First-principles data

Q: What does SevenNet-0+D3(BJ) (machine-learned potential) give for orthorhombic Bi1 La1 O6 Sc2 (space group Imm2)?
A: The formation energy is -3.06 eV per atom.

Task: estimate the r2SCAN+D3(BJ) result for In3O2 (space group R-3m).
Answer: electronic density of states near the Fermi level (within about 0.2 eV) 0.337 states/eV per atom

Q: What does HSE06 give for zincblende BeS (space group F-43m) (ε_biax = -1% in the (110) plane)?
A: The ρ is 2.424 g/cm3, the average distance from each atom to its closest neighbor is 2.085 angstrom, the shortest S–X distance (X in the first shell) is 2.085 angstrom, the longest S–X distance (X = first-shell neighbor) is 2.097 angstrom and the εzz (z normal to the (110) plane) is 0.478 %.
Experimentally, unstrained BeS (ZnS type, F-43m) has a density of 2.36 g/cm³.

Q: What does PBEsol give for tetragonal Hf2 Nb2 Zn1 (space group I4/mmm)?
A: The volume is 18.3 Å3/atom.